First-principles data

Q: What does DFT (r2SCAN) give for C-doped GaAlAs$_{2}$ (P-4m2, 1.56% of As sites substituted, 3.4×10²⁰ cm⁻³) (ordered alloy, periodic array of neutral dopants, at the undoped r2SCAN lattice, site symmetry mm2) (remark: not checked against measurements)?
A: The mean nearest-neighbor distance of C is 2.040 Å, the shortest nearest-neighbor distance of C is 2.020 Å, the longest nearest-neighbor distance of C is 2.060 Å, the displacement of C from the lattice site is 0.03 Å and the mean nearest-neighbor distance of the replaced atom in the undoped host is 2.457 Å.

Task: estimate the r2SCAN+rVV10 result for 2H-WS2 (P63/mmc) with C on 2.08% of the S sites (7.7×10²⁰ cm⁻³) (bulk layered crystal, periodic array of neutral dopants, at the undoped r2SCAN+rVV10 lattice, site symmetry 3m) (remark: not checked against measurements).
Answer: mean nearest-neighbor distance of C 2.026 Å, displacement of C from the lattice site 0.64 Å and mean nearest-neighbor distance of the replaced atom in the undoped host 2.409 Å

Q: What does DFT (r2SCAN) give for AlP (F-43m) with C on 3.12% of the P sites (7.6×10²⁰ cm⁻³) (periodic array of neutral dopants, at the undoped r2SCAN lattice, site symmetry -43m) (remark: not checked against measurements)?
A: The mean nearest-neighbor distance of C is 2.012 Å, the displacement of C from the lattice site is 0.00 Å and the mean nearest-neighbor distance of the replaced atom in the undoped host is 2.372 Å.